harmonic transition-state theory on RPBE//rev-vdW-DF2 run on the reaction CO2* → CO* + O* on Ir(111) precovered with 5.8 O per nm², 1.03 nm² cell (remark: the barrier may be too high, as the path starts above the reactants' lowest state) finished: log10 of the backward rate constant in s⁻¹ (300 °C, per site at unit coverages) = 3.0, log10 of the reaction probability per collision from the gas (300 °C, if the layer doesn't block it) = -16.3